DFT results

[r2SCAN+rVV10] a-Zr0.48Ta0.42Hf0.1O2.21 (remark: a learned potential made the glass): density = 7.149 g/cm³, Young's modulus = 125 GPa, mean coordination of the cations = 6.32, mean bond length = 2.074 Å, formation energy = -3.38 eV/atom
[r2SCAN+rVV10] a-Ga0.46Zn0.34Sn0.2O1.43 (remark: a learned potential made the glass): density = 5.576 g/cm³, Young's modulus = 102 GPa, mean coordination of the cations = 4.69, mean bond length = 1.960 Å, formation energy = -1.81 eV/atom
[r2SCAN+rVV10] a-Ge0.09Si0.1As0.27Se0.54 (remark: a learned potential made the glass): density = 4.049 g/cm³, Young's modulus = 15.9 GPa, mean coordination = 2.65, mean bond length = 2.388 Å, formation energy = -0.170 eV/atom
[r2SCAN+rVV10] amorphous As14Ge14Se58Te14 (remark: a learned potential made the glass): density = 4.494 g/cm³, Young's modulus = 14.9 GPa, mean coordination = 2.44, mean bond length = 2.444 Å, formation energy = -0.0793 eV/atom
[r²SCAN] Fe0.63Ga0.15P0.22 metallic glass (remark: a learned potential made the glass): density = 7.089 g/cm³, mean coordination = 11.7, mean bond length = 2.571 Å, formation energy = -0.117 eV/atom
[r²SCAN] Co0.53Fe0.36Nb0.11 metallic glass (remark: a learned potential made the glass): density = 8.445 g/cm³, mean coordination = 12.7, mean bond length = 2.598 Å, formation energy = 0.0690 eV/atom
[r2SCAN+rVV10] a-Ge0.38As0.19Se0.43 (remark: a learned potential made the glass): density = 4.697 g/cm³, Young's modulus = 29.5 GPa, mean coordination = 2.94, mean bond length = 2.446 Å, formation energy = -0.0891 eV/atom
[r2SCAN+rVV10] a-Si0.6Ba0.4O1.6 (remark: a learned potential made the glass): density = 3.919 g/cm³, Young's modulus = 55.6 GPa, mean coordination of the cations = 5.39, mean bond length = 2.277 Å, formation energy = -3.16 eV/atom
[r2SCAN+rVV10] a-La0.89Al0.11O1.5 (remark: a learned potential made the glass): density = 6.001 g/cm³, Young's modulus = 82.7 GPa, mean coordination of the cations = 6.15, mean bond length = 2.408 Å, formation energy = -3.62 eV/atom
[r²SCAN] amorphous W34Ti27Zr24Si15 (remark: a learned potential made the glass): density = 9.527 g/cm³, mean coordination = 12.3, mean bond length = 2.938 Å, formation energy = -0.0499 eV/atom
[r2SCAN+rVV10] a-YAlOxNy (Y:Al = 88:12, O:N = 52:48) (remark: a learned potential made the glass): density = 4.879 g/cm³, Young's modulus = 107 GPa, mean coordination of the cations = 5.25, mean bond length = 2.273 Å, formation energy = -2.64 eV/atom
[r2SCAN+rVV10] a-Zr0.41Si0.28Hf0.23La0.08O1.96 (remark: a learned potential made the glass): density = 5.590 g/cm³, Young's modulus = 102 GPa, mean coordination of the cations = 5.76, mean bond length = 2.064 Å, formation energy = -3.47 eV/atom
[r2SCAN+rVV10] amorphous Si63Ca37 oxynitride with 45% N (remark: a learned potential made the glass): density = 2.894 g/cm³, Young's modulus = 112 GPa, mean coordination of the cations = 4.79, mean bond length = 2.057 Å, formation energy = -2.29 eV/atom
[r2SCAN+rVV10] a-In0.13Ge0.26Te0.61 (remark: a learned potential made the glass): density = 5.584 g/cm³, Young's modulus = 26.1 GPa, mean coordination = 2.95, mean bond length = 2.767 Å, formation energy = -0.0710 eV/atom
[r2SCAN+rVV10] a-Sn0.33Zn0.3Al0.23Hf0.14O1.585 (remark: a learned potential made the glass): density = 6.166 g/cm³, Young's modulus = 127 GPa, mean coordination of the cations = 5.19, mean bond length = 2.002 Å, formation energy = -2.34 eV/atom
[r²SCAN] Co0.76Sc0.13Zr0.11 metallic glass (remark: a learned potential made the glass): density = 7.491 g/cm³, mean coordination = 12.5, mean bond length = 2.677 Å, formation energy = -0.0490 eV/atom
[r2SCAN+rVV10] amorphous Ti37Zr30Hf27Ta6 oxide (remark: a learned potential made the glass): density = 6.286 g/cm³, Young's modulus = 134 GPa, mean coordination of the cations = 6.18, mean bond length = 2.056 Å, formation energy = -3.50 eV/atom
[r2SCAN+rVV10] a-SiOxNy (O:N = 49:51) (remark: a learned potential made the glass): density = 2.740 g/cm³, Young's modulus = 157 GPa, mean coordination of the cations = 3.99, mean bond length = 1.694 Å, formation energy = -1.85 eV/atom
[r2SCAN+rVV10] a-La0.65Zr0.27Hf0.08O1.675 (remark: a learned potential made the glass): density = 6.233 g/cm³, Young's modulus = 89.5 GPa, mean coordination of the cations = 6.43, mean bond length = 2.358 Å, formation energy = -3.71 eV/atom
[r2SCAN+rVV10] a-Si0.79Ca0.21O1.79 (remark: a learned potential made the glass): density = 2.431 g/cm³, Young's modulus = 64.9 GPa, mean coordination of the cations = 4.36, mean bond length = 1.828 Å, formation energy = -3.05 eV/atom
[r2SCAN+rVV10] amorphous Hf58Sr42 oxide (remark: a learned potential made the glass): density = 7.141 g/cm³, Young's modulus = 92.9 GPa, mean coordination of the cations = 6.27, mean bond length = 2.308 Å, formation energy = -3.57 eV/atom
[r2SCAN+rVV10] a-Nb0.58La0.18Ge0.13Ga0.11O2.145 (remark: a learned potential made the glass): density = 4.666 g/cm³, Young's modulus = 69.1 GPa, mean coordination of the cations = 5.59, mean bond length = 2.072 Å, formation energy = -2.81 eV/atom
[r2SCAN+rVV10] a-Si0.8Ca0.13B0.07O1.835 (remark: a learned potential made the glass): density = 2.332 g/cm³, Young's modulus = 60.2 GPa, mean coordination of the cations = 4.17, mean bond length = 1.749 Å, formation energy = -2.97 eV/atom
[r2SCAN+rVV10] amorphous Zn69Zr19Hf12 oxide (remark: a learned potential made the glass): density = 5.966 g/cm³, Young's modulus = 102 GPa, mean coordination of the cations = 4.74, mean bond length = 2.028 Å, formation energy = -2.37 eV/atom
[r2SCAN+rVV10] a-In0.61Si0.2Mg0.19O1.505 (remark: a learned potential made the glass): density = 5.419 g/cm³, Young's modulus = 98.9 GPa, mean coordination of the cations = 5.13, mean bond length = 2.049 Å, formation energy = -2.24 eV/atom
[r2SCAN+rVV10] a-Ta0.57Si0.34Nb0.09O2.33 (remark: a learned potential made the glass): density = 5.726 g/cm³, Young's modulus = 98.3 GPa, mean coordination of the cations = 5.08, mean bond length = 1.862 Å, formation energy = -2.98 eV/atom
[r2SCAN+rVV10] a-In0.85Ge0.15O1.575 (remark: a learned potential made the glass): density = 6.533 g/cm³, Young's modulus = 106 GPa, mean coordination of the cations = 5.50, mean bond length = 2.116 Å, formation energy = -1.78 eV/atom
[r2SCAN+rVV10] a-Zn0.52Ga0.23In0.19Zr0.06O1.27 (remark: a learned potential made the glass): density = 5.682 g/cm³, Young's modulus = 100 GPa, mean coordination of the cations = 4.63, mean bond length = 2.010 Å, formation energy = -1.86 eV/atom
[r2SCAN+rVV10] a-Sn0.45In0.35Zr0.14Ge0.06O1.825 (remark: a learned potential made the glass): density = 6.424 g/cm³, Young's modulus = 122 GPa, mean coordination of the cations = 5.82, mean bond length = 2.092 Å, formation energy = -2.04 eV/atom
[r2SCAN+rVV10] amorphous Al80Zr20 oxynitride with 15% N (remark: a learned potential made the glass): density = 3.725 g/cm³, Young's modulus = 158 GPa, mean coordination of the cations = 4.78, mean bond length = 1.901 Å, formation energy = -2.98 eV/atom
[r2SCAN+rVV10] amorphous Si54La18Zr15Al13 oxynitride with 32% N (remark: a learned potential made the glass): density = 4.011 g/cm³, Young's modulus = 118 GPa, mean coordination of the cations = 4.94, mean bond length = 2.015 Å, formation energy = -2.61 eV/atom
[r2SCAN+rVV10] a-Al0.94Si0.06O1.53 (remark: a learned potential made the glass): density = 3.186 g/cm³, Young's modulus = 162 GPa, mean coordination of the cations = 4.68, mean bond length = 1.810 Å, formation energy = -3.21 eV/atom